Computed values

HSE06@PBE run on Cd4S2TeSe in P-4m2 finished: calculated min. direct gap = 1.219 eV
HSE06 hybrid DFT run on S1 Se1 Sn1 in P3̄m1 finished: calculated min. direct gap = 1.495 eV
PBE0 run on hawleyite (CdS) finished: calculated min. direct gap = 2.518 eV [measured: band gap = 2.42 eV (sphalerite, 298 K)]
DFT (PBEsol) run on ordered Ge₀.₂₅Si₀.₇₅ in P4̄m2, (100) in-plane biaxial strain of +3.6% (remark: doubtful: the gap is so narrow that the bands may be crossed or inverted) finished: calculated min. direct gap = 0.201 eV
r2SCAN meta-GGA run on KBiHf2O6 in Amm2, at 5 GPa finished: calculated min. direct gap = 4.504 eV
PBE0 run on ordered Mo₀.₅W₀.₅S₂ in P6̄m2 finished: calculated min. direct gap = 2.672 eV [measured: Mo0.5W0.5S2 (alloy, P63/mmc): smallest direct gap = 1.86 eV (300 K, A exciton transition energy, exciton binding not added)]
DFT-LDA run on Cd5S4Se in I-4m2 finished: calculated min. direct gap = 0.978 eV
PBE+D4 run on Cd2SSe in P3m1, at 1.5 GPa finished: calculated min. direct gap = 0.776 eV
HSE06@PBE run on ordered Sn₀.₅Si₀.₅C in P3m1 finished: calculated min. direct gap = 2.959 eV
revPBE run on HfSiC2 in R3m, +2.25% biaxial strain in the (0001) plane finished: calculated min. direct gap = 1.390 eV
WC run on B3 BeTe finished: calculated min. direct gap = 3.622 eV [measured: smallest direct gap = 4.2 eV]
DFT (PBEsol) run on ordered WSe₁.₅Te₀.₅, two-dimensional structure finished: calculated min. direct gap = 1.415 eV